DFT results

We ran SevenNet-l3i5 (machine-learned potential) on W3Ru [Immm] and found that its lowest q = 0 optical phonon frequency ν_opt (minus sign if imaginary) is 79.67 cm⁻¹.
When ordered In0.5Ga0.5Sb [R3m] is calculated with r2SCAN meta-GGA, the lowest q = 0 optical phonon frequency ν_opt (minus sign if imaginary) is 30.75 cm⁻¹.
We ran r2SCAN meta-GGA on Al2MgSeS2Te [P1] and found that its lowest q = 0 optical phonon frequency ν_opt (minus sign if imaginary) is 79.31 cm⁻¹, its average high-frequency dielectric constant is 4.904 and its n∞ (orientational average) is 2.215.
We ran DFT (PBEsol) on YRhC2 [Amm2] (+2% uniaxial strain along [010]) and found that its lowest q = 0 optical phonon frequency ν_opt (minus sign if imaginary) is 157.7 cm⁻¹.
We ran SevenNet-l3i5 (machine-learned potential) on Zn2PdLa [R3m] and found that its lowest q = 0 optical phonon frequency ν_opt (minus sign if imaginary) is 43.16 cm⁻¹.
We ran DFT (PBEsol) on La2ZnIn3 [Cm] and found that its lowest q = 0 optical phonon frequency ν_opt (minus sign if imaginary) is 36.70 cm⁻¹, its electron-phonon coupling strength λ is 0.915 and its mean free path of electrons at room temperature is 2.030 nm.
When BiPtBaO6 [P312] (+1% uniaxial strain along [11-20], other dimensions held) is calculated with DFT (PBEsol), the lowest q = 0 optical phonon frequency ν_opt (minus sign if imaginary) is 87.14 cm⁻¹.
We ran DFT (PBEsol) on AlZnAu2Mg [P3m1] and found that its lowest q = 0 optical phonon frequency ν_opt (minus sign if imaginary) is 71.59 cm⁻¹.
When V2O [P-3m1] is calculated with DFT-LDA, the lowest q = 0 optical phonon frequency ν_opt (minus sign if imaginary) is 108.6 cm⁻¹.
We ran MACE-MPA-0 (machine-learned potential) on Ca3LiTlO4 [Cm] and found that its lowest q = 0 optical phonon frequency ν_opt (minus sign if imaginary) is 39.55 cm⁻¹.
We ran DFT (PBEsol) on Zn4HfCd [P6/mmm] and found that its lowest q = 0 optical phonon frequency ν_opt (minus sign if imaginary) is 83.86 cm⁻¹, its e-ph resistivity at room temperature (I ∥ ab) is 13.56 micro-ohm cm, its e-ph resistivity at room temperature (I ∥ c) is 9.695 micro-ohm cm, its electron-phonon coupling strength λ is 0.314 and its mean free path of electrons at room temperature is 11.15 nm.
We ran rigid-ion Morse (force field) on CuGdO2 [P63/mmc] (-3% biaxial strain in the (0001) plane, other dimensions held) (remark: doubtful: it relaxed to a cell whose proportions differ from the given one's by over 8%) and found that its lowest q = 0 optical phonon frequency ν_opt (minus sign if imaginary) is -37.21 cm⁻¹.